Computed values

- GaInO₄Zn (P2/m), Sn_In–V_Ga, Ga and Zn ordered in rows, charge -1, spin 1/2, on the In site with 6 O at a mean 2.19 Å, about C1 symmetry, nucleus: Ga with 5 O at 1.81 to 2.14 Å, 2.14 Å from the atom with the most spin: r2SCAN on HSE06 geometries ⁶⁹Ga quadrupole coupling constant -17.8 MHz, N↑ − N↓ in the atom's Voronoi cell -0.007 electrons